DFT results

With r²SCAN+rVV10 with HSE06 band edges, we obtain for cubic CaO(100) grown on trirutile MgSb2O6(100) a VBM of CaO relative to MgSb2O6 of 3.03 eV and a CBM of CaO relative to MgSb2O6 of 5.07 eV.